Simulation summary

Compound, Case, Method, Remark, Result
clean Si₀.₇₅Ge₀.₂₅(001)-2×1, "gain peak (mostly the Ge-H stretch of GeH3 bonded to Si) in the infrared difference spectrum (after less before, reacting groups only, field normal to the surface, 20 cm-1 line width) of the step GeH4(g) → GeH3* + H* (at the two atoms of one dimer (bare Si and bare Si)), lateral cell size 2.4 nm²", r2SCAN+rVV10, not checked against measurements; the product may have lower forms, "integrated absorption intensity A gained per cell, as for one IR line of equal height 34 km/mol"
isolated Ta adatom at the A step of stepped Cu(111) (square microfacet), -, transition-state theory on PBEsol with r2SCAN+rVV10's prefactor, "the same calculation in r2SCAN+rVV10 missed its lab check on barriers; the adatom is metastable, as it's lower once it enters or rearranges the surface; functionals disagree on its spin; only a scale, as the barrier is under 3 kT", per-path rate constant for adatom hopping on the terrace at 100 °C 1.1e+11 s⁻¹; per-path rate constant for adatom hopping on the terrace at 250 °C 2.4e+11 s⁻¹; per-path rate constant for adatom hopping on the terrace at 400 °C 3.6e+11 s⁻¹